* molybdenum titanium vanadium selenide Mo$_2$TiVSe$_8$ [Pmm2]: rVV10 density of electronic states g(E) within roughly 0.4 eV on either side of the Fermi level 0.604 states/eV per atom, DOS spin polarization near E$_F$ -5.86 %, max. atomic spin moment m$_s$ 0.543 Bohr magnetons
* In$_5$N$_2$Sb$_3$ [Imm2], at 3 GPa: DFT-PBEsol computed band-gap energy 0.00 eV
* Au2N2C2SO [Pm]: r²SCAN+D3(BJ) electron effective mass m* 0.92 m₀
* HfZr$_2$PdNi$_3$Sb$_4$ [Pm], biaxial ε$_∥$ = +1.6%, (001) plane: DFT-r2SCAN density of electronic states g(E) within roughly 0.4 eV on either side of the Fermi level 0.448 states/eV per atom, strain-induced change in total energy 4.644 meV per atom, average in-plane stress (σ$_{xx}$ + σ$_{yy}$)/2 (tensile > 0) 2.386 GPa
* CsCl-type CoSi [Pm-3m], -1.6% uniaxial strain along [001]: DFT-r2SCAN (remark: doubtful) strain-induced change in total energy 2.309 meV per atom
* Y-Ru-Al-Sn compound YRu$_3$AlSn [P6/mmm]: DFT (LDA) enthalpy of formation -0.19 eV/atom
* TaTiIr6 [P-6m2]: DFT-PBEsol density of electronic states g(E) within roughly 0.2 eV on either side of the Fermi level 0.625 states/eV per atom
* Sc$_2$BiSbSe$_6$ [Cm]: r²SCAN+rVV10+SOC computed E$_g$ (direct) 0.567 eV